1. Sr2Pd2Al3 in C2/m: r2SCAN absorptive part of the interband relative permittivity at 0.5 eV 50, absorptive part of the interband relative permittivity at 0.75 eV 39, absorptive part of the interband relative permittivity at 1 eV 29, absorptive part of the interband relative permittivity at 1.25 eV 19, absorptive part of the interband relative permittivity at 1.5 eV 15, absorptive part of the interband relative permittivity at 2 eV 9.5
2. AlCr4S8 in F-43m: r2SCAN absorptive part of the interband relative permittivity at 0.5 eV 4.8, absorptive part of the interband relative permittivity at 0.75 eV 5.7, absorptive part of the interband relative permittivity at 1 eV 2.4, absorptive part of the interband relative permittivity at 1.25 eV 1.6, absorptive part of the interband relative permittivity at 1.5 eV 1.9, absorptive part of the interband relative permittivity at 2 eV 4.4
3. Ta2V3Rh in P63/mmc: r2SCAN absorptive part of the interband relative permittivity at 0.5 eV 82, absorptive part of the interband relative permittivity at 0.75 eV 52, absorptive part of the interband relative permittivity at 1 eV 52, absorptive part of the interband relative permittivity at 1.25 eV 41, absorptive part of the interband relative permittivity at 1.5 eV 36, absorptive part of the interband relative permittivity at 2 eV 32
4. CaMgIr4 in F-43m: r2SCAN absorptive part of the interband relative permittivity at 3 eV 11, absorptive part of the interband relative permittivity at 5 eV 6.1
5. Ca3Y2ScSe6 in C2/m: r2SCAN absorptive part of the interband relative permittivity at 0.5 eV 2.7, absorptive part of the interband relative permittivity at 0.75 eV 1.3, absorptive part of the interband relative permittivity at 1 eV 3.4, absorptive part of the interband relative permittivity at 1.25 eV 5.7, absorptive part of the interband relative permittivity at 1.5 eV 2.9, absorptive part of the interband relative permittivity at 2 eV 1.6
6. YIr3Zn2 in P6/mmm: r2SCAN absorptive part of the interband relative permittivity at 3 eV 9.7, absorptive part of the interband relative permittivity at 5 eV 6.1
7. CaZn3Ga2 in C2/m: r2SCAN absorptive part of the interband relative permittivity at 0.5 eV 62, absorptive part of the interband relative permittivity at 0.75 eV 41, absorptive part of the interband relative permittivity at 1 eV 36, absorptive part of the interband relative permittivity at 1.25 eV 35, absorptive part of the interband relative permittivity at 1.5 eV 27, absorptive part of the interband relative permittivity at 2 eV 23
8. MgScHfS4 in Imma: r2SCAN absorptive part of the interband relative permittivity at 0.5 eV 2.3, absorptive part of the interband relative permittivity at 0.75 eV 3.0, absorptive part of the interband relative permittivity at 1 eV 2.1, absorptive part of the interband relative permittivity at 1.25 eV 0.79, absorptive part of the interband relative permittivity at 1.5 eV 0.24, absorptive part of the interband relative permittivity at 2 eV 0.27
9. YIrIn5 in P4/mmm: r2SCAN absorptive part of the interband relative permittivity at 3 eV 14, absorptive part of the interband relative permittivity at 5 eV 6.5
10. ordered ScGa1.5Al1.5 in Pmmm: r2SCAN absorptive part of the interband relative permittivity at 0.5 eV 19, absorptive part of the interband relative permittivity at 0.75 eV 12, absorptive part of the interband relative permittivity at 1 eV 15, absorptive part of the interband relative permittivity at 1.25 eV 16, absorptive part of the interband relative permittivity at 1.5 eV 23, absorptive part of the interband relative permittivity at 2 eV 40
11. BaSrCa2Pt in P4/mmm: r2SCAN absorptive part of the interband relative permittivity at 0.5 eV 28, absorptive part of the interband relative permittivity at 0.75 eV 33, absorptive part of the interband relative permittivity at 1 eV 33, absorptive part of the interband relative permittivity at 1.25 eV 20, absorptive part of the interband relative permittivity at 1.5 eV 15, absorptive part of the interband relative permittivity at 2 eV 6.8
12. MnFe3B4 in Pmm2: r2SCAN absorptive part of the interband relative permittivity at 3 eV 13, absorptive part of the interband relative permittivity at 5 eV 8.9
13. Co3NiSi4 in R3: r2SCAN absorptive part of the interband relative permittivity at 3 eV 12, absorptive part of the interband relative permittivity at 5 eV 13
14. CaMg2Zn3 in P63/mmc: r2SCAN absorptive part of the interband relative permittivity at 0.5 eV 98, absorptive part of the interband relative permittivity at 0.75 eV 81, absorptive part of the interband relative permittivity at 1 eV 53, absorptive part of the interband relative permittivity at 1.25 eV 39, absorptive part of the interband relative permittivity at 1.5 eV 32, absorptive part of the interband relative permittivity at 2 eV 19
15. NbNiIrGa in I-4m2: r2SCAN absorptive part of the interband relative permittivity at 0.5 eV 15, absorptive part of the interband relative permittivity at 0.75 eV 25, absorptive part of the interband relative permittivity at 1 eV 28, absorptive part of the interband relative permittivity at 1.25 eV 33, absorptive part of the interband relative permittivity at 1.5 eV 36, absorptive part of the interband relative permittivity at 2 eV 31
16. BaMgZn2In2 in P-3m1: r2SCAN absorptive part of the interband relative permittivity at 0.5 eV 42, absorptive part of the interband relative permittivity at 0.75 eV 25, absorptive part of the interband relative permittivity at 1 eV 19, absorptive part of the interband relative permittivity at 1.25 eV 22, absorptive part of the interband relative permittivity at 1.5 eV 32, absorptive part of the interband relative permittivity at 2 eV 29
17. Sr4Ge5Si2 in P2/m: r2SCAN absorptive part of the interband relative permittivity at 0.5 eV 39, absorptive part of the interband relative permittivity at 0.75 eV 33, absorptive part of the interband relative permittivity at 1 eV 28, absorptive part of the interband relative permittivity at 1.25 eV 23, absorptive part of the interband relative permittivity at 1.5 eV 18, absorptive part of the interband relative permittivity at 2 eV 16
18. Cu2Ag5Zn4 in C2/m: r2SCAN absorptive part of the interband relative permittivity at 3 eV 6.9, absorptive part of the interband relative permittivity at 5 eV 3.9
19. BaGaBi in P63mc: r²SCAN+rVV10 absorptive part of the interband relative permittivity at 0.5 eV 19, absorptive part of the interband relative permittivity at 0.75 eV 21, absorptive part of the interband relative permittivity at 1 eV 21, absorptive part of the interband relative permittivity at 1.25 eV 18, absorptive part of the interband relative permittivity at 1.5 eV 15, absorptive part of the interband relative permittivity at 2 eV 18
20. ScTaCo4 in F-43m: r2SCAN absorptive part of the interband relative permittivity at 3 eV 21, absorptive part of the interband relative permittivity at 5 eV 8.5
21. ScZn2 in P-62m: r2SCAN absorptive part of the interband relative permittivity at 3 eV 9.7, absorptive part of the interband relative permittivity at 5 eV 9.7
22. Y2MgRh4Si3 in P-4m2: r2SCAN absorptive part of the interband relative permittivity at 0.5 eV 69, absorptive part of the interband relative permittivity at 0.75 eV 44, absorptive part of the interband relative permittivity at 1 eV 33, absorptive part of the interband relative permittivity at 1.25 eV 26, absorptive part of the interband relative permittivity at 1.5 eV 20, absorptive part of the interband relative permittivity at 2 eV 16
23. Mg2Cu5Zn in P4/mmm: r2SCAN absorptive part of the interband relative permittivity at 3 eV 13, absorptive part of the interband relative permittivity at 5 eV 4.9
24. YMgRhCu in F-43m: r2SCAN absorptive part of the interband relative permittivity at 3 eV 8.3, absorptive part of the interband relative permittivity at 5 eV 6.9